First-principles data

| compound | space group | case | method | remark | result |
|---|---|---|---|---|---|
| BaVF6 | R-3m | (11-20) surface, 7.4 Å film | HISS | - | largest spin moment on one atom 0.825 μB |
| scheelite-type USiO₄ | - | - | PBEsol+SOC | - | largest spin moment on one atom 1.643 μB; largest orbital moment on one atom, in size 2.230 μB |
| Mg₆VFeO₈ | P4/mmm | - | HSE06 | - | largest spin moment on one atom 3.667 μB |
| Rb₂CuF₅ | P4/mmm | - | PBEsol | - | largest spin moment on one atom 0.929 μB |
| wolframite-type ScTaO₄ | - | Se on the Sc site (Se_Sc), 1 in 4 | r²SCAN+D3(BJ) | doubtful: the result may have an error that comes from the set-up or the analysis | largest spin moment on one atom 0.263 μB |
| H₈CdCuO₄Cl₄ | P1̄ | - | PBEsol | - | largest spin moment on one atom 0.581 μB |
| KOsF₆ | R3̄m | - | HSE06 | - | largest spin moment on one atom 1.484 μB; median energy of the optical transitions 10.98 eV |
| SrMnF₆ (112̄0) surface | R3̄m | 10.7 Å film | HSE06 | - | largest spin moment on one atom 2.647 μB |
| MnCl₂Br₂ | P1̄ | - | mTASK | - | largest spin moment on one atom 3.638 μB |
| vacancy-ordered double perovskite Rb2ZrCl6 | Fm-3m | neutral Rb vacancy, 36-atom cell | PBEsol | - | largest spin moment on one atom 0.039 μB |
| Mg₂Sc₂MnS₆ | - | thin film exposing the (110) face, about 10 Å thick (on the ordered crystal's own axes) | PBEsol | - | largest spin moment on one atom 4.155 μB |
| PdZnF₄ | I4̄ | neutral Pd monovacancy (V_Pd), 24-atom cell | r2SCAN | - | largest spin moment on one atom 0.440 μB |
| Lu₄Sc₂IrO₁₂ | P1 | - | r²SCAN+D3(BJ) | - | largest spin moment on one atom 1.363 μB; energy of mixing from Sc6IrO12 and Lu6IrO12 in the R-3 structure 5.175 meV/atom |
| Sr₄IrO₆ | R3̄c | - | MVS | doubtful: the run may have ended in a false, metastable or unconverged electronic or spin state | largest spin moment on one atom 0.029 μB |
| AgCN4H4 | P-1 | neutral H vacancy (site 4 of 4), 40-atom cell | r²SCAN+D3(BJ)-ATM | doubtful: differences from other cells or methods may come from unequal k-meshes, smearings or other settings | largest spin moment on one atom 0.204 μB |
| Li₃PS₄ | Pmn2₁ | Sb on the S site (Sb_S) (site 1 of 3), 1 in 16 | HSE06 | doubtful | largest spin moment on one atom 0.311 μB |